Relaxed structures from a DFT study of Fe on Si's site at the 90° Shockley partial in Si (Fd-3m)

They can include metastable forms and reference structures, such as a clean host or a free molecule. Learned potentials proposed many of the starting structures, and made any amorphous part.

The defect in the dipole's cell (FeSi575, charge -2, net moment 2 μB), relaxed in r2SCAN:
576
Lattice="18.8433 -18.9121 -0.0004 21.0148 18.9121 -0.0003 0 0 15.3992" pbc="T T T"
Si 16.429 -13.012 0.032
Si 23.078 -12.992 0.042
Si 18.647 -12.217 0.031
Si 25.251 -12.157 0.037
Si 11.926 -9.857 0.026
Si 7.475 -6.656 0.046
Si 9.706 -5.787 0.043
Si 35.433 0.355 0.049
Si 35.284 2.734 0.042
Si 30.733 3.357 0.025
Si 32.933 6.656 0.036
Si 26.258 9.054 0.002
Si 28.497 9.857 0.03
Si 15.157 12.173 0.024
Si 21.748 12.211 0.029
Si 17.325 13.012 0.025
Si 23.964 12.998 0.041
Si 20.994 -16.153 0.088
Si 16.498 -15.38 0.062
Si 9.696 -3.37 0.063
Si 31.759 -2.778 0.101
Si 5.058 -2.747 0.099
Si 37.784 -0.4 0.092
Si 8.646 2.898 0.126
Si 4.329 3.567 0.094
Si 30.708 5.777 0.055
Si 17.207 15.366 0.055
Si 23.861 15.359 0.077
Si 19.384 16.169 0.066
Si 4.724 -0.392 0.249
Si 2.461 0.4 0.171
Si 9.092 0.619 0.528
Si 31.146 -0.534 0.632
Si 11.363 0.628 1.423
Si 28.966 -0.643 1.581
Si 15.754 -0.396 1.697
Si 26.406 -3.615 1.836
Si 13.153 -3.473 1.824
Si 19.908 -3.542 1.838
Si 28.605 -2.929 1.83
Si 15.455 -2.742 1.823
Si 22.144 -2.736 1.835
Si 22.408 -0.384 1.791
Si 18.019 0.39 1.764
Si 24.657 0.408 1.756
Si 18.294 2.739 1.822
Si 24.975 2.753 1.849
Si 11.776 2.91 1.785
Si 20.531 3.545 1.838
Si 13.993 3.595 1.806
Si 14.054 5.934 1.846
Si 21.937 -9.855 1.919
Si 15.29 -9.844 1.922
Si 28.522 -9.795 1.872
Si 17.522 -9.058 1.914
Si 24.133 -9.049 1.913
Si 30.742 -6.786 1.874
Si 17.562 -6.694 1.877
Si 24.154 -6.709 1.878
Si 13.086 -5.854 1.877
Si 19.795 -5.902 1.873
Si 26.355 -5.944 1.861
Si 27.273 3.491 1.856
Si 20.637 5.905 1.871
Si 27.338 5.868 1.901
Si 16.261 6.701 1.867
Si 22.87 6.696 1.883
Si 9.685 6.801 1.863
Si 16.279 9.046 1.901
Si 22.9 9.06 1.915
Si 11.906 9.811 1.874
Si 25.132 9.846 1.929
Si 18.475 9.854 1.911
Si 18.43 12.211 1.941
Si 17.659 -16.153 1.989
Si 19.863 -15.361 1.999
Si 13.079 -13.026 1.963
Si 19.77 -13.004 1.96
Si 15.305 -12.216 1.954
Si 21.969 -12.209 1.959
Si 10.812 -9.026 1.952
Si 10.828 -6.621 1.956
Si 32.912 -5.957 1.951
Si 6.317 -5.885 1.975
Si 32.837 -3.618 1.991
Si 6.242 -3.513 2.009
Si 34.972 -2.751 2.004
Si 8.465 -2.647 2.023
Si 38.917 0.392 2.02
Si 31.932 2.657 2.017
Si 5.434 2.77 2.028
Si 34.154 3.512 1.987
Si 7.564 3.662 2.037
Si 7.506 5.993 1.968
Si 29.596 6.636 1.96
Si 29.606 9.037 1.962
Si 25.105 12.218 1.959
Si 20.627 13.008 1.953
Si 20.513 15.367 1.985
Si 22.713 16.154 2.002
Si 1.346 -0.402 2.061
Si 34.551 -0.408 2.119
Si 5.804 0.423 2.191
Si 8.084 -0.31 2.383
Si 32.283 0.326 2.424
Si 12.38 -0.303 3.422
Si 28.009 0.309 3.533
Si 14.678 0.404 3.599
Si 12.028 -2.645 3.74
Si 19.087 -0.401 3.705
Si 25.732 -0.398 3.659
Si 21.34 0.407 3.722
Si 15.001 2.749 3.724
Si 17.227 3.532 3.75
Si 10.771 3.759 3.736
Si 18.635 -9.845 3.845
Si 25.224 -9.827 3.842
Si 14.167 -9.05 3.844
Si 20.849 -9.052 3.84
Si 27.421 -9.05 3.801
Si 14.199 -6.669 3.807
Si 20.885 -6.693 3.804
Si 27.426 -6.731 3.788
Si 29.646 -6.052 3.789
Si 16.455 -5.903 3.797
Si 23.098 -5.89 3.8
Si 29.643 -3.748 3.764
Si 16.558 -3.54 3.756
Si 23.201 -3.533 3.769
Si 18.82 -2.753 3.76
Si 25.419 -2.746 3.753
Si 28.392 2.658 3.774
Si 21.614 2.758 3.766
Si 23.874 3.549 3.777
Si 17.329 5.888 3.785
Si 23.974 5.912 3.81
Si 10.779 6.064 3.776
Si 12.999 6.739 3.777
Si 19.544 6.694 3.799
Si 26.227 6.682 3.825
Si 13.003 9.059 3.798
Si 19.573 9.053 3.829
Si 15.199 9.838 3.829
Si 21.787 9.849 3.843
Si 20.993 -16.153 3.929
Si 16.54 -15.354 3.917
Si 16.447 -12.993 3.884
Si 23.077 -12.994 3.889
Si 18.662 -12.206 3.882
Si 25.25 -12.16 3.887
Si 11.927 -9.852 3.876
Si 7.472 -6.648 3.899
Si 9.706 -5.784 3.893
Si 9.695 -3.368 3.913
Si 31.77 -2.871 3.948
Si 5.061 -2.745 3.942
Si 35.342 2.759 3.92
Si 30.727 3.38 3.916
Si 4.329 3.565 3.94
Si 30.711 5.796 3.897
Si 32.944 6.66 3.887
Si 26.255 9.061 3.856
Si 28.493 9.866 3.883
Si 15.164 12.175 3.866
Si 21.751 12.211 3.871
Si 17.339 13.004 3.875
Si 23.966 12.999 3.886
Si 17.234 15.358 3.915
Si 23.864 15.36 3.919
Si 19.411 16.163 3.925
Si 37.919 -0.392 3.993
Si 2.458 0.4 3.987
Si 35.655 0.399 4.014
Si 8.644 2.898 3.975
Si 4.721 -0.39 4.078
Si 31.323 -0.6 4.416
Si 9.087 0.619 4.378
Si 11.358 0.628 5.274
Si 29.071 -0.611 5.364
Si 15.755 -0.396 5.553
Si 22.425 -0.386 5.643
Si 18.021 0.392 5.628
Si 24.685 0.403 5.61
Si 11.774 2.91 5.635
Si 28.52 -9.798 5.722
Si 30.74 -6.787 5.722
Si 17.563 -6.692 5.729
Si 24.169 -6.693 5.729
Si 13.088 -5.852 5.727
Si 19.796 -5.901 5.726
Si 26.375 -5.923 5.71
Si 26.438 -3.585 5.683
Si 13.153 -3.472 5.674
Si 19.907 -3.541 5.692
Si 28.653 -2.899 5.671
Si 15.457 -2.741 5.675
Si 22.142 -2.736 5.692
Si 18.292 2.742 5.676
Si 24.981 2.751 5.697
Si 20.53 3.545 5.695
Si 27.282 3.485 5.707
Si 13.991 3.595 5.657
Si 14.053 5.934 5.698
Si 20.635 5.905 5.724
Si 27.341 5.866 5.747
Si 16.263 6.695 5.712
Si 22.868 6.698 5.739
Si 9.683 6.798 5.714
Si 16.286 9.037 5.743
Si 11.905 9.809 5.723
Si 17.693 -16.138 5.846
Si 13.088 -13.016 5.818
Si 19.784 -12.992 5.812
Si 15.315 -12.211 5.806
Si 21.981 -12.198 5.81
Si 15.294 -9.839 5.774
Si 21.948 -9.843 5.769
Si 17.526 -9.055 5.766
Si 10.815 -9.022 5.803
Si 24.143 -9.037 5.763
Si 10.828 -6.617 5.806
Si 32.921 -5.982 5.802
Si 6.313 -5.877 5.826
Si 32.858 -3.649 5.85
Si 34.179 3.523 5.845
Si 7.504 5.991 5.819
Si 29.599 6.637 5.811
Si 29.608 9.041 5.808
Si 22.898 9.063 5.768
Si 18.481 9.848 5.758
Si 25.129 9.85 5.783
Si 18.445 12.202 5.788
Si 25.102 12.222 5.811
Si 20.642 12.999 5.802
Si 20.539 15.355 5.835
Si 19.888 -15.348 5.852
Si 6.237 -3.506 5.86
Si 34.99 -2.76 5.853
Si 8.461 -2.645 5.873
Si 1.425 -0.398 5.917
Si 39.047 0.417 5.885
Si 31.958 2.655 5.876
Si 5.427 2.769 5.878
Si 7.559 3.659 5.887
Si 22.733 16.152 5.852
Si 34.626 -0.409 5.986
Si 5.784 0.42 6.039
Si 8.071 -0.309 6.231
Si 32.345 0.317 6.256
Si 12.375 -0.303 7.27
Si 28.099 0.314 7.379
Si 14.67 0.405 7.448
Si 25.796 -0.391 7.504
Si 27.432 -6.725 7.639
Si 29.652 -6.046 7.639
Si 16.458 -5.9 7.65
Si 29.66 -3.741 7.616
Si 16.561 -3.537 7.608
Si 23.22 -3.524 7.618
Si 18.826 -2.75 7.615
Si 25.444 -2.734 7.604
Si 12.025 -2.645 7.59
Si 19.11 -0.4 7.562
Si 21.377 0.403 7.586
Si 14.999 2.748 7.574
Si 28.415 2.666 7.625
Si 21.623 2.757 7.618
Si 17.223 3.537 7.602
Si 23.886 3.541 7.632
Si 10.769 3.759 7.586
Si 17.326 5.894 7.638
Si 10.778 6.064 7.627
Si 12.997 6.744 7.628
Si 16.46 -12.983 7.736
Si 23.079 -12.991 7.743
Si 18.673 -12.198 7.732
Si 25.252 -12.157 7.738
Si 11.932 -9.845 7.727
Si 18.642 -9.838 7.696
Si 25.228 -9.822 7.693
Si 14.171 -9.045 7.696
Si 20.857 -9.045 7.691
Si 27.425 -9.045 7.651
Si 14.202 -6.665 7.658
Si 20.894 -6.686 7.655
Si 7.47 -6.647 7.745
Si 23.109 -5.881 7.651
Si 9.704 -5.783 7.742
Si 30.721 5.808 7.746
Si 23.978 5.906 7.661
Si 19.542 6.695 7.651
Si 26.232 6.673 7.678
Si 32.954 6.669 7.742
Si 13.001 9.066 7.652
Si 19.572 9.053 7.682
Si 26.256 9.057 7.705
Si 15.207 9.818 7.673
Si 21.786 9.85 7.697
Si 28.492 9.868 7.73
Si 15.185 12.145 7.706
Si 21.751 12.211 7.729
Si 17.354 12.99 7.719
Si 23.966 13 7.742
Si 20.997 -16.15 7.79
Si 16.561 -15.342 7.769
Si 9.693 -3.367 7.763
Si 31.801 -2.903 7.8
Si 5.061 -2.744 7.8
Si 38.012 -0.39 7.813
Si 35.794 0.422 7.814
Si 35.371 2.768 7.773
Si 8.642 2.899 7.826
Si 30.745 3.393 7.768
Si 4.331 3.568 7.795
Si 17.261 15.341 7.755
Si 23.864 15.361 7.779
Si 19.433 16.157 7.764
Si 4.726 -0.389 7.948
Si 2.467 0.403 7.871
Si 31.372 -0.632 8.239
Si 9.081 0.619 8.227
Si 11.354 0.627 9.123
Si 29.148 -0.594 9.246
Si 15.75 -0.396 9.397
Si 26.46 -3.572 9.535
Si 13.151 -3.472 9.524
Si 19.923 -3.536 9.543
Si 28.676 -2.876 9.523
Si 15.453 -2.741 9.524
Si 22.165 -2.731 9.546
Si 22.487 -0.385 9.505
Si 18.014 0.393 9.467
Si 24.782 0.392 9.491
Si 18.293 2.743 9.523
Si 11.772 2.908 9.485
Si 20.53 3.547 9.542
Si 13.989 3.594 9.506
Si 14.052 5.933 9.547
Si 15.301 -9.832 9.625
Si 21.951 -9.841 9.621
Si 28.523 -9.791 9.574
Si 17.532 -9.049 9.617
Si 24.147 -9.031 9.614
Si 30.743 -6.766 9.581
Si 17.57 -6.686 9.579
Si 24.179 -6.686 9.58
Si 32.945 -6.02 9.636
Si 13.086 -5.852 9.578
Si 19.805 -5.895 9.577
Si 26.385 -5.911 9.562
Si 25.003 2.746 9.551
Si 27.302 3.47 9.571
Si 20.635 5.907 9.573
Si 27.35 5.856 9.598
Si 16.259 6.701 9.568
Si 22.869 6.698 9.587
Si 9.685 6.804 9.565
Si 16.281 9.045 9.605
Si 22.899 9.062 9.619
Si 11.903 9.825 9.577
Si 18.479 9.847 9.611
Si 25.131 9.847 9.633
Si 18.44 12.199 9.647
Si 17.681 -16.144 9.71
Si 19.879 -15.351 9.708
Si 13.103 -13.006 9.671
Si 19.781 -12.994 9.667
Si 15.325 -12.201 9.658
Si 21.979 -12.197 9.662
Si 10.815 -9.02 9.653
Si 10.827 -6.616 9.655
Si 6.315 -5.882 9.678
Si 32.906 -3.705 9.675
Si 6.239 -3.51 9.713
Si 35.019 -2.77 9.678
Si 8.462 -2.646 9.725
Si 34.798 -0.4 9.743
Si 31.987 2.69 9.717
Si 5.431 2.771 9.732
Si 34.2 3.536 9.699
Si 7.562 3.663 9.739
Si 7.506 5.995 9.67
Si 29.599 6.645 9.658
Si 29.608 9.045 9.652
Si 25.103 12.219 9.663
Si 20.635 13.002 9.659
Si 20.526 15.359 9.698
Si 22.723 16.153 9.711
Si 1.394 -0.398 9.794
Si 38.997 0.405 9.783
Si 5.794 0.423 9.9
Si 32.596 0.381 9.89
Si 8.076 -0.309 10.087
Si 12.375 -0.304 11.119
Si 14.672 0.405 11.296
Si 12.025 -2.645 11.44
Si 19.099 -0.4 11.395
Si 25.923 -0.4 11.396
Si 28.309 0.271 11.373
Si 21.359 0.405 11.407
Si 14.999 2.748 11.422
Si 10.771 3.758 11.436
Si 18.639 -9.843 11.547
Si 25.236 -9.811 11.544
Si 14.169 -9.046 11.545
Si 20.855 -9.046 11.541
Si 27.433 -9.025 11.501
Si 14.201 -6.666 11.507
Si 20.899 -6.686 11.506
Si 27.452 -6.698 11.491
Si 29.665 -5.981 11.496
Si 16.456 -5.901 11.497
Si 23.117 -5.878 11.503
Si 29.688 -3.656 11.491
Si 16.56 -3.538 11.454
Si 23.241 -3.52 11.472
Si 18.823 -2.75 11.458
Si 25.474 -2.728 11.467
Si 28.454 2.65 11.482
Si 21.624 2.757 11.462
Si 17.224 3.537 11.45
Si 23.888 3.541 11.475
Si 17.326 5.893 11.488
Si 23.98 5.906 11.507
Si 10.778 6.063 11.476
Si 12.997 6.742 11.476
Si 19.542 6.697 11.501
Si 26.236 6.67 11.525
Si 13 9.062 11.498
Si 19.57 9.056 11.535
Si 15.198 9.835 11.537
Si 21.786 9.85 11.547
Si 20.997 -16.15 11.642
Si 16.525 -15.362 11.626
Si 16.444 -12.998 11.592
Si 23.082 -12.987 11.593
Si 18.66 -12.206 11.585
Si 25.256 -12.149 11.589
Si 11.931 -9.847 11.575
Si 7.473 -6.653 11.598
Si 9.705 -5.785 11.593
Si 9.694 -3.369 11.614
Si 31.865 -2.882 11.577
Si 30.758 3.399 11.632
Si 4.332 3.571 11.646
Si 30.723 5.802 11.577
Si 32.948 6.67 11.589
Si 26.258 9.053 11.554
Si 28.496 9.86 11.582
Si 15.165 12.167 11.586
Si 21.749 12.211 11.581
Si 17.339 12.996 11.573
Si 23.964 12.999 11.592
Si 17.228 15.343 11.621
Si 23.862 15.36 11.631
Si 19.402 16.16 11.628
Si 5.059 -2.746 11.651
Si 37.905 -0.396 11.714
Si 2.463 0.402 11.729
Si 35.328 2.736 11.651
Si 8.644 2.898 11.676
Si 4.724 -0.391 11.801
Si 35.631 0.365 11.776
Si 32.018 -0.566 11.925
Si 9.086 0.619 12.079
Si 11.358 0.628 12.974
Si 15.753 -0.396 13.245
Si 22.444 -0.386 13.322
Si 18.018 0.393 13.312
Si 24.713 0.394 13.28
Si 11.775 2.91 13.334
Si 28.519 -9.797 13.421
Si 30.73 -6.782 13.421
Si 17.562 -6.695 13.427
Si 24.193 -6.674 13.43
Si 13.086 -5.853 13.427
Si 19.796 -5.901 13.422
Si 26.402 -5.884 13.415
Si 13.152 -3.473 13.373
Si 19.913 -3.541 13.385
Si 26.513 -3.537 13.395
Si 28.73 -2.779 13.42
Si 15.455 -2.741 13.372
Si 22.15 -2.735 13.383
Si 29.42 -0.501 13.356
Si 18.293 2.742 13.371
Si 24.998 2.742 13.391
Si 20.531 3.546 13.388
Si 27.302 3.465 13.409
Si 13.991 3.595 13.355
Si 27.351 5.85 13.444
Si 14.053 5.934 13.396
Si 20.636 5.906 13.422
Si 16.26 6.701 13.418
Si 22.87 6.697 13.434
Si 9.683 6.8 13.413
Si 11.899 9.814 13.419
Si 13.064 -13.049 13.515
Si 19.779 -12.995 13.515
Si 15.289 -12.224 13.506
Si 21.979 -12.195 13.511
Si 15.288 -9.85 13.473
Si 21.954 -9.838 13.47
Si 17.519 -9.06 13.465
Si 10.814 -9.026 13.503
Si 24.152 -9.022 13.464
Si 10.828 -6.621 13.505
Si 32.899 -5.968 13.512
Si 6.316 -5.884 13.527
Si 34.96 -2.74 13.529
Si 34.202 -0.467 13.519
Si 31.882 2.486 13.54
Si 34.071 3.484 13.531
Si 7.505 5.992 13.518
Si 29.608 6.622 13.508
Si 16.28 9.044 13.456
Si 29.611 9.027 13.505
Si 22.899 9.062 13.467
Si 25.132 9.846 13.481
Si 18.475 9.854 13.463
Si 18.432 12.209 13.499
Si 25.104 12.218 13.512
Si 20.63 13.003 13.509
Si 20.517 15.359 13.546
Si 17.674 -16.149 13.554
Si 19.873 -15.353 13.557
Si 32.835 -3.637 13.568
Si 6.24 -3.512 13.562
Si 8.462 -2.647 13.575
Si 1.381 -0.402 13.644
Si 38.978 0.4 13.629
Si 5.432 2.769 13.581
Si 7.562 3.66 13.588
Si 22.716 16.151 13.56
Si 5.795 0.421 13.75
Si 8.078 -0.31 13.937
Fe 31.69 0.173 13.921
Si 12.379 -0.304 14.969
Si 27.993 0.304 15.107
Si 14.675 0.404 15.145
Si 19.098 -0.402 15.244
Si 25.721 -0.394 15.219
Si 27.424 -9.043 15.349
Si 27.435 -6.723 15.34
Si 29.653 -6.04 15.345
Si 16.454 -5.903 15.346
Si 23.1 -5.89 15.347
Si 29.667 -3.736 15.335
Si 16.559 -3.54 15.303
Si 23.212 -3.535 15.312
Si 18.822 -2.752 15.306
Si 25.43 -2.741 15.299
Si 12.028 -2.645 15.289
Si 21.357 0.405 15.253
Si 28.399 2.644 15.347
Si 15.001 2.748 15.272
Si 21.621 2.756 15.31
Si 17.225 3.535 15.3
Si 23.884 3.541 15.316
Si 10.773 3.759 15.285
Si 17.327 5.892 15.338
Si 10.779 6.065 15.325
Si 12.998 6.742 15.325
Si 19.542 6.696 15.35
Si 12.999 9.063 15.345
Si 18.629 -9.854 15.393
Si 25.227 -9.823 15.392
Si 14.164 -9.052 15.393
Si 20.845 -9.056 15.388
Si 14.2 -6.67 15.356
Si 20.886 -6.696 15.351
Si 23.98 5.905 15.354
Si 26.235 6.672 15.368
Si 19.57 9.056 15.383
Si 15.195 9.839 15.383
Si 21.786 9.85 15.395
